r2SCAN+rVV10 gives Sr3PbH2 [Cmcm] a heat of formation of -0.7 eV atom⁻¹.